Simulation summary

Q: What does r²SCAN+U shifted to the HSE06 gap give for KMnCl3 (space group Pnma)?
A: The long-wavelength index of refraction is 1.72, the high-frequency dielectric constant is 2.96, the RI at 589 nm is 1.74, the optical anisotropy Δn in the long-wavelength limit is 0.015, the birefringence at 589 nm is 0.017 and the Abbe value is 44.

Task: estimate the r²SCAN+U shifted to the HSE06 gap result for AgCr(SeO3)2 (space group Pna21).
Answer: long-wavelength index of refraction 2.00, high-frequency dielectric constant 3.99, RI at 589 nm 2.05, optical anisotropy Δn in the long-wavelength limit 0.075, birefringence at 589 nm 0.085 and Abbe value 29